WC predicts that SrPbHf2O6 (space group Pmma) (Pmma order with 67% unlike pairs) (remark: doubtful: it includes the strain energy of another functional's geometry) has an energy relative to the Imm2 order of 0.479 meV/atom.